Calculations on the (100) surface of Au₅BiS₄ (P1̄) (4.0 Å thick film) with r²SCAN yield a work function Φ of 5.5 eV.
Calculations on the (110) surface of LaYAgZn (P4mm) (10.2 Å thick film) with GGA-PBEsol yield a work function Φ of 3.2 eV.